Compound & Case & Functional & Remark & Result \\
\hline
acid dissociation [Ir(OH)$_{3}$(H$_{2}$O)$_{3}$] ⇌ [Ir(OH)$_{4}$(H$_{2}$O)$_{2}$]⁻ + H⁺ in water & - & PBE0-D3(BJ)/SMD//B3LYP-D4 with 12 explicit outer waters & the same calculation in ωB97M-V/SMD missed its lab check; the method's mean absolute error on like measurements is 2.2 log units & negative base-10 logarithm of the acid dissociation constant at 25 °C 8.9 \\
otherwise H-passivated Si(001)-(2×1) surface & band of the scissor of GeH2 bonded to two Si (one mode per cell) at the reacting site before the step Cl* + H* → HCl(g) (with both atoms from the first of two neighbouring top atoms that aren't dimerised (SiH-Cl and GeH-H); each site atom also has an outer H), 2.4 nm² cell & rev-vdW-DF2 & - & harmonic vibrational frequency 810 cm^-1 \\
t-Hf$_{0.5}$Zr$_{0.5}$O$_{2}$ (space group P42/nmc) with 6.25% Al on cation sites, 1.56% compensating V_O and 3.12% uncompensated V_O, each per O site & stress-free, one quasi-random Hf15Zr15Al2O61 cell & r2SCAN+rVV10 & - & ECN of Al 4.0; average bond length l$_{av}$ of Al 1.821 angstrom; ECN of Hf 6.4; average bond length l$_{av}$ of Hf 2.123 angstrom; ECN of Zr 6.2; average bond length l$_{av}$ of Zr 2.150 angstrom \\
gaseous ReCp(CO)2(SMe2) & - & ωB97M-V//PBE0-D3(BJ) & - & ground-state spin multiplicity (2S+1) 1 \\
amorphous Al2O3 with 7.2 OH per nm² & F atom (bonded to C) of intact adsorbed CH2F2, coverage 0.90 per nm² & r2SCAN+rVV10 & one small patch, and a learned potential made the glass; the surface is metastable, as it has a lower form & d_F-C 1.35 angstrom; height above the topmost non-hydrogen atom of the adsorbate-free surface 1.2 angstrom \\
Y-doped anatase TiO$_{2}$ with 2 Y substituting for Ti and 1 oxygen vacancy per 16 formula units & lowest arrangement found, stress-free, space group P1, the ideal anatase cell's axes a ≤ b & DFT (PBEsol) & the same calculation in r2SCAN+rVV10 missed its lab check; the anatase cell is probably only metastable; functionals disagree on whether it's polar; the cell is polar, so this may be a frozen ferroelectric's response & frequency of the soft mode polarized along a 142 cm^-1; soft-mode wavenumber along b 171 cm^-1; polar soft-mode frequency ω$_{SM}$ along c 296 cm^-1; Δε$_{soft}$/ε$_{ion}$ along a 0.12; soft-mode share of the b-axis lattice permittivity 0.10; Δε$_{soft}$/ε$_{ion}$ along c 0.10 \\
overlayer of O atoms on HfSi(210) (Si termination, b < c < a) & 1.07 nm² cell & rev-vdW-DF2 & - & work function at an adsorbate density of 7.5 nm⁻² 5.08 eV; mean Bader charge per adsorbate at 7.5 per nm² -1.44 e; work function at an adsorbate density of 9.4 nm⁻² 5.36 eV; mean Bader charge per adsorbate at 9.4 per nm² -1.44 e; work function at an adsorbate density of 11.2 nm⁻² 5.45 eV; mean Bader charge per adsorbate at 11.2 per nm² -1.44 e \\
unsupported w-GaN(11$\bar{2}$0) film (P6_3mc, 10 cation layers) & with 1 H2O taken up on each face per 29 Å² cell & r2SCAN+rVV10 & not checked against measurements; sensitive to the arrangement of H & size of the vacuum-level shift from one face to the other 0.00 eV; ionisation potential shift relative to the clean slab (measured from the bulk valence band maximum, averaged over the two faces) 0.85 eV \\